| Compound | Method | Remark | Result |
|---|---|---|---|
| Pb substitutional at the S site of freestanding single-layer 2H-MoS2 | rev-vdW-DF2 | not checked against measurements | formation energy when neutral (from fcc Pb and α-S) 2.72 eV |
| vacancy of N beside a vacancy of N in free-standing monolayer h-BN | r²SCAN+rVV10 | depends on the cell's size; not checked against measurements | ΔH_f(q = 0) vs N2 gas 12.61 eV; energy of formation when neutral, boron-rich environment 7.23 eV; energy of formation when neutral, nitrogen-rich environment 12.61 eV |
| Mn substitutional at the W site of freestanding single-layer 2H-WS2 | rev-vdW-DF2 | its spin or shape changed in this method; a lower bound, as the guest's own compounds aren't counted; not checked against measurements | formation energy E_f of the neutral defect in the W-rich limit, relative to alpha-Mn 1.81 eV; formation energy E_f of the neutral defect in the S-rich limit, relative to alpha-Mn -0.68 eV |
| Ge substitutional at the W site of freestanding single-layer 2H-WSe2 | rev-vdW-DF2 | a lower bound, as the guest's own compounds aren't counted; not checked against measurements | formation energy in charge state 0, W-rich conditions, with Ge in equilibrium with diamond-structure Ge 4.02 eV; formation energy in charge state 0, Se-rich conditions, with Ge in equilibrium with diamond-structure Ge 2.54 eV |